Computed values

r²SCAN shifted to the HSE06 gap gives Sr2NpO4 (Pbam, No. 55) a refractive index n along [100] at λ = 589 nm of 1.91, a b-axis refractive index at 589 nm of 1.94 and a c-axis refractive index at 589 nm of 2.08. r²SCAN shifted to the HSE06 gap gives CaTi2O5 (C2) a refractive index for 589 nm light polarised at an angle of 3° to the a-axis of 2.17, an index of refraction at 589 nm almost perpendicular to the ab-plane of 2.18 and a b-axis refractive index at 589 nm of 2.26. r²SCAN+rVV10 shifted to the HSE06 gap gives AuSnPSe3 (P-1, No. 2) a refractive index (589 nm, 51° from c) of 3.77, a refractive index n at 37° from [010] (λ = 589 nm) of 4.17 and a refractive index for 589 nm light polarised at an angle of 35° to the a-axis of 5.30. r²SCAN+rVV10 shifted to the HSE06 gap predicts that C18H16BrNO2 (P-1, No. 2) has a refractive index for 589 nm light polarised at an angle of 28° to the a-axis of 1.72, a refractive index n at 15° from [010] (λ = 589 nm) of 1.86 and a refractive index (589 nm, 46° from c) of 2.12. r²SCAN+rVV10 shifted to the HSE06 gap predicts that RbLiPtCl6 (P312, No. 149) has a n(E ⊥ c) at 589 nm of 1.93 and a c-axis refractive index at 589 nm of 1.89. r²SCAN+rVV10 shifted to the HSE06 gap predicts that C17H16O4S2 (C2/c) has a refractive index (589 nm, 48° from c) of 1.60, a b-axis refractive index at 589 nm of 2.03 and a refractive index for 589 nm light polarised at an angle of 32° to the a-axis of 2.10. r²SCAN+rVV10 shifted to the HSE06 gap gives C2O3F6 (P-1, No. 2) a refractive index (589 nm, 53° from c) of 1.37, a refractive index (589 nm, 38° from c) of 1.40 and a refractive index for 589 nm light polarised at an angle of 42° to the a-axis of 1.50. r²SCAN shifted to the HSE06 gap+SOC gives Ca2BiF (P4/nmm, No. 129) a n(E ⊥ c) at 589 nm of 3.18 and a c-axis refractive index at 589 nm of 3.01. r²SCAN+rVV10 shifted to the HSE06 gap gives Cs2PbI2Br2 (I4/mmm, No. 139) a n(E ⊥ c) at 589 nm of 2.11 and a c-axis refractive index at 589 nm of 2.10. r²SCAN shifted to the HSE06 gap gives Ca3(BO3)As (P63/mmc, No. 194) a n(E ⊥ c) at 589 nm of 2.45 and a c-axis refractive index at 589 nm of 2.27. r²SCAN+rVV10 shifted to the HSE06 gap predicts that TaNbSe4 (P-6m2) has a n(E ⊥ c) at 589 nm of 3.10 and a c-axis refractive index at 589 nm of 2.59. r²SCAN+U+rVV10 shifted to the HSE06 gap predicts that MnGe3I8 (R-3m, No. 166) has a n(E ⊥ c) at 589 nm of 2.93 and a c-axis refractive index at 589 nm of 2.74.